DFT results

We ran r2SCAN on r2SCAN+rVV10 geometries on an isolated slab with 4 metal-atom layers built from bulk P21/c HfO2 in the (001) orientation (with 2 H2O taken up on each face per 26 Å² cell) (remark: not checked against measurements; sensitive to the arrangement of H) and found that its magnitude of the difference between its faces' vacuum levels is 0.01 eV.
When an isolated slab with 5 metal-atom layers built from bulk P21/c ZrO2 in the (111) orientation (with 2 × (O replaced by NH) on each face per 49 Å² cell) is calculated with LDA on r2SCAN+rVV10 geometries (remark: not checked against measurements; sensitive to the arrangement of H), the magnitude of the difference between its faces' vacuum levels is 0.00 eV.
When a free-standing (100) slab of antipolar orthorhombic (Pbca) Hf0.5Zr0.5O2 with 6 cation layers (indexed on a 10.0 × 5.2 × 5.1 Å cell, Hf and Zr in alternate planes, with 1 H2O taken up on each face per 27 Å² cell) is calculated with r2SCAN on r2SCAN+rVV10 geometries (remark: not checked against measurements; sensitive to the arrangement of H), the magnitude of the difference between its faces' vacuum levels is 0.00 eV.